Calculated properties

[PBEsol on r²SCAN+rVV10 geometries] unsupported 5-cation-layer (101) slab cleaved from ferroelectric o-HfO2 (Pca21), polar axis c, bare (remark: not checked against measurements): ΔE_bulk of the parent phase relative to the m-phase (P21/c) = 60.0 meV per cation
[one-shot HSE06 on r²SCAN+rVV10 orbitals and geometries] unsupported 8-cation-layer (101) slab cleaved from ferroelectric o-ZrO2 (Pca21), polar axis c, 1×2 cell, with 3 × (OH⁻ added on the positive face and H⁺ added on the negative face) per 74 Å² cell (remark: not checked against measurements): ΔE_bulk of the parent phase relative to the m-phase (P21/c) = 62.4 meV per cation
[LDA on r²SCAN+rVV10 geometries] slab model of the tetragonal Hf0.5Zr0.5O2 (100) surface (P42/nmc, free-standing, 8 cation layers), indexed on a 3.6 × 3.6 × 5.2 Å cell, Hf and Zr in alternate planes, with 3 H2O taken up on each face per 37 Å² cell (remark: not checked against measurements): ΔE_bulk of the parent phase relative to the m-phase (P21/c) = 84.5 meV per cation